First-principles data

| compound | system | functional | remark | energy of dissociation at 0 K [eV] |
|---|---|---|---|---|
| gas-phase dissociation Si(OH)(OtBu)2⁻ → Si(OH)(OtBu) + OtBu⁻ | - | ωB97M-V//ωB97X-D3(BJ) | not checked against measurements | 2.43 |
| S(O)H2⁻(g, loosely bound complex) → H2S(g) + O⁻(g) | - | ωB97M-V//ωB97X-D3(BJ) | not checked against measurements | 2.09 |
| Sn(SH)4⁺ → SH⁺ + Sn(SH)3 (gas phase) | - | ωB97M-V//ωB97X-D3(BJ) | not checked against measurements | 4.25 |
| gas-phase dissociation RhCp(C2H4)2⁺ → RhCp(C2H4) + C2H4⁺ | - | ωB97M-V//ωB97X-D3(BJ) | not checked against measurements | 5.04 |
| cleavage of the free W(NH3) cation into W⁺ and a neutral NH3 fragment | - | ωB97M-V//ωB97X-D3(BJ) | not checked against measurements | 2.67 |
| the gas-phase dissociation VI4⁺ → VI3⁺ + I | - | ωB97M-V//ωB97X-D3(BJ) | not checked against measurements; includes a large, rough spin-orbit shift; unsure, as CCSD(T) disagrees; the double hybrid and the other functionals disagree | 1.61 |
| reaction LaBr⁺(g) → La(g) + Br⁺(g) | - | ωB97M-V//ωB97X-D3(BJ) | not checked against measurements; includes a large, rough spin-orbit shift; an atom's spin-orbit lowering may be too small | 10.46 |
| CoCl(CO)2⁺ + CO dissociation channel of isolated CoCl(CO)3⁺ | - | ωB97M-V//ωB97X-D3(BJ) | not checked against measurements; far from the other functionals; a ground state's spin is unsure | 1.04 |
| the gas-phase dissociation YI2(OH)⁻ → YI2 + OH⁻ | - | ωB97M-V//ωB97X-D3(BJ) | not checked against measurements | 5.19 |
| gas-phase dissociation InMe(iPr)⁺ → InMe⁺ + iPr | - | ωB97M-V//ωB97X-D3(BJ) | not checked against measurements | 2.41 |
| CoCl(AsH3)⁺ formation from gaseous CoCl2(AsH3)⁺ by neutral loss of Cl | - | ωB97M-V//ωB97X-D3(BJ) | not checked against measurements; a ground state's spin is unsure | 1.79 |
| the gas-phase dissociation Ge(OH)(acac)⁻ → Ge(acac) + OH⁻ | acac: acetylacetonato | ωB97M-V//ωB97X-D3(BJ) | not checked against measurements | 3.35 |
| gas-phase dissociation YCl2(NEtMe)⁻ → YCl(NEtMe)⁻ + Cl | - | ωB97M-V//ωB97X-D3(BJ) | not checked against measurements | 5.33 |
| NH2⁻ + SnF3 fragmentation channel of gas-phase SnF3(NH2)⁻ | - | ωB97M-V//ωB97X-D3(BJ) | not checked against measurements | 4.19 |
| dissociation of gaseous BCl3(NH3)⁺ into BCl2(NH3) and Cl⁺ | - | ωB97M-V//ωB97X-D3(BJ) | not checked against measurements | 8.05 |
| cleavage of the free Mo(OH) cation into Mo⁺ and a neutral OH fragment | - | ωB97M-V//ωB97X-D3(BJ) | not checked against measurements | 3.14 |
| bond cleavage in gaseous SiCl2BrI⁻ yielding SiCl2I⁻ and a neutral Br atom | - | ωB97M-V//ωB97X-D3(BJ) | not checked against measurements | 1.95 |
| the gas-phase dissociation BH2(vinyl)⁻ → BH2 + C2H3⁻ | - | ωB97M-V//ωB97X-D3(BJ) | not checked against measurements | 4.68 |
| gas-phase dissociation ZrCp2Me⁻ → ZrCp2⁻ + CH3 | - | ωB97M-V//ωB97X-D3(BJ) | not checked against measurements; a ground state's spin is unsure | 2.86 |
| the gas-phase dissociation SbH2(NCO)⁻ → SbH(NCO)⁻ + H | - | ωB97M-V//ωB97X-D3(BJ) | not checked against measurements | 1.75 |
| gas-phase dissociation NbO(OMe)3⁺ → NbO(OMe)2 + OCH3⁺ (rearranged) | - | ωB97M-V//ωB97X-D3(BJ) | not checked against measurements | 2.21 |
| reaction NCl⁺(g) → N(g) + Cl⁺(g) | - | ωB97M-V//ωB97X-D3(BJ) | not checked against measurements | 5.01 |
| CO⁺ + OH dissociation channel of isolated HOCO⁺ | parent molecule: hydroxyformyl radical | ωB97M-V//ωB97X-D3(BJ) | not checked against measurements | 7.27 |
| dissociation of gaseous SeCl2⁺ into SeCl and Cl⁺ | - | ωB97M-V//ωB97X-D3(BJ) | not checked against measurements | 6.20 |